Calculated properties

hexagonal GaS / r²SCAN with spin–orbit coupling / undoped conductivity over relaxation time (a, 900 K): 6.9e-05 ×10¹⁸ per Ω m s
InTaO3 (space group C2/m) / r²SCAN with spin–orbit coupling / undoped conductivity over relaxation time (900 K): 4e-05 ×10¹⁸ per Ω m s
Zr2N2Se (space group P63/mmc) / HSE06 with spin–orbit coupling / undoped conductivity over relaxation time (a, 600 K): 0.00010 ×10¹⁸ per Ω m s / undoped conductivity over relaxation time (a, 900 K): 0.0076 ×10¹⁸ per Ω m s / undoped conductivity over relaxation time (c, 600 K): 5.8e-05 ×10¹⁸ per Ω m s / undoped conductivity over relaxation time (c, 900 K): 0.0038 ×10¹⁸ per Ω m s
BaAgBiSe3 (space group P21/m) / HSE06 with spin–orbit coupling / undoped conductivity over relaxation time (third, 900 K): 0.0011 ×10¹⁸ per Ω m s
Cu2HgGeTe2S2 (space group Fmm2) / HSE06 with spin–orbit coupling / undoped conductivity over relaxation time (c, 300 K): 0.00027 ×10¹⁸ per Ω m s / undoped conductivity over relaxation time (c, 600 K): 0.043 ×10¹⁸ per Ω m s / undoped conductivity over relaxation time (c, 900 K): 0.34 ×10¹⁸ per Ω m s
CuIn2PSe2 (space group I-4m2) / HSE06 with spin–orbit coupling / undoped conductivity over relaxation time (600 K): 0.0023 ×10¹⁸ per Ω m s / undoped conductivity over relaxation time (900 K): 0.053 ×10¹⁸ per Ω m s
CaY2S4 (space group Pnma) / r²SCAN with spin–orbit coupling / undoped conductivity over relaxation time (a, 900 K): 2.7e-05 ×10¹⁸ per Ω m s / undoped conductivity over relaxation time (b, 900 K): 5e-05 ×10¹⁸ per Ω m s / undoped conductivity over relaxation time (c, 900 K): 3.2e-05 ×10¹⁸ per Ω m s
Ba2Ca2As2O (space group I4/mmm) / r²SCAN with spin–orbit coupling (remark: The undoped crystal's own electrons and holes change the coefficient by 10 μV/K or more up to 10¹⁸ per cm³ at 900 K, and the second set's often at heavier doping and lower temperature too. Those values hang on the gap, and on giving electrons and holes the same relaxation time. r2SCAN usually makes a gap too narrow. HSE06 gives these bands a gap of 0.97 eV) / undoped conductivity over relaxation time (a, 300 K): 2.3e-06 ×10¹⁸ per Ω m s / undoped conductivity over relaxation time (c, 300 K): 3.3e-07 ×10¹⁸ per Ω m s
MgZn4Te5 (space group P3m1) / HSE06 with spin–orbit coupling / undoped conductivity over relaxation time (900 K): 1.1e-05 ×10¹⁸ per Ω m s
SrBiS2F (space group P4/nmm) / r²SCAN with spin–orbit coupling (remark: The undoped crystal's own electrons and holes change the coefficient by 10 μV/K or more up to 10¹⁸ per cm³ at 600 K and up to 10¹⁹ at 900 K, and the second set's often at heavier doping and lower temperature too. Those values, of which some even have their sign reversed, hang on the gap, and on giving electrons and holes the same relaxation time. r2SCAN usually makes a gap too narrow. HSE06 gives these bands a gap of 0.70 eV) / undoped conductivity over relaxation time (c, 300 K): 8.2e-07 ×10¹⁸ per Ω m s / undoped conductivity over relaxation time (c, 600 K): 0.00015 ×10¹⁸ per Ω m s
BaNiN3 (space group C2/m) / HSE06 with spin–orbit coupling / undoped conductivity over relaxation time (900 K): 0.00040 ×10¹⁸ per Ω m s
ordered In0.25Al0.75Te (space group P63mc) / r²SCAN with spin–orbit coupling (remark: The undoped crystal's own electrons and holes change the coefficient by 10 μV/K or more up to 10¹⁸ per cm³ at 900 K, and the second set's often at heavier doping and lower temperature too. Those values hang on the gap, and on giving electrons and holes the same relaxation time. r2SCAN usually makes a gap too narrow. HSE06 gives these bands a gap of 1.27 eV) / undoped conductivity over relaxation time (600 K): 0.00046 ×10¹⁸ per Ω m s / undoped conductivity over relaxation time (900 K): 0.020 ×10¹⁸ per Ω m s
Sb2SeS2 (space group C2/m) / HSE06 with spin–orbit coupling / undoped conductivity over relaxation time (600 K): 1.5e-05 ×10¹⁸ per Ω m s
In2Sn3S7 (space group P21/m) / r²SCAN with spin–orbit coupling (remark: The undoped crystal's own electrons and holes change the coefficient by 10 μV/K or more up to 10¹⁸ per cm³ at 600 K and up to 10¹⁹ at 900 K, and the second set's often at heavier doping and lower temperature too. Those values hang on the gap, and on giving electrons and holes the same relaxation time. r2SCAN usually makes a gap too narrow. HSE06 gives these bands a gap of 1.02 eV) / undoped conductivity over relaxation time (best conducting, 300 K): 5.7e-06 ×10¹⁸ per Ω m s / undoped conductivity over relaxation time (second, 300 K): 5.3e-06 ×10¹⁸ per Ω m s
TlPbI3 (space group Cmcm) / HSE06 with spin–orbit coupling / undoped conductivity over relaxation time (900 K): 2.7e-05 ×10¹⁸ per Ω m s
K3As (space group P63/mmc) / r²SCAN with spin–orbit coupling (remark: The undoped crystal's own electrons and holes change the coefficient by 10 μV/K or more up to 10¹⁹ per cm³ at 600 K and up to 10²⁰ at 900 K, and the second set's often at heavier doping and lower temperature too. Those values, of which some even have their sign reversed, hang on the gap, and on giving electrons and holes the same relaxation time. r2SCAN usually makes a gap too narrow. HSE06 gives these bands a gap of 0.71 eV; The holes are so heavy that they may hop rather than move in bands, which the calculation assumes) / undoped conductivity over relaxation time (300 K): 0.00025 ×10¹⁸ per Ω m s